DFT results

MgCdCa<sub>2</sub>O<sub>4</sub> (space group #160); PBEsol; theoretical electronic band gap 1.5 eV
Nb2AsP (space group Pc); r2SCAN; theoretical electronic band gap 0.0 eV
LaScSe<sub>2</sub> (space group #166), with the lattice vectors of YScSe<sub>2</sub>; HSE06; theoretical electronic band gap 0.0 eV
TiGaAl2 (space group I4/mmm); HSE06; theoretical electronic band gap 0.0 eV
Sr4SnTe5 (space group I4/mmm), -0.75% uniaxial strain along [001]; HSE06; theoretical electronic band gap 1.2 eV
InGa<sub>2</sub>N<sub>2</sub>As (space group #156); LDA; theoretical electronic band gap 0.0 eV
MgZn<sub>5</sub> (space group #155); PBEsol; theoretical electronic band gap 0.0 eV [expt.: MgZn5 (phase not stated): band gap = 0 eV (metallic, no gap)]
Mo<sub>7</sub>Au (space group #123); HSE12s; theoretical electronic band gap 0.0 eV
Sn2Ge2S3Se (space group Cm), +1% biaxial strain in the (001) plane; HSE06; theoretical electronic band gap 0.2 eV
GaAlN<sub>2</sub> (space group #26), ε<sub>biax</sub> = -3% in the (001) plane, all other strains zero; HSE06; theoretical electronic band gap 4.8 eV
PdNiSn<sub>4</sub> (space group #123), P = 6 GPa; vdW-DF3-opt1; theoretical electronic band gap 0.0 eV
Mg<sub>5</sub>CdZn<sub>2</sub>O<sub>8</sub> (space group #123), P = 5 GPa; HSE06; theoretical electronic band gap 2.6 eV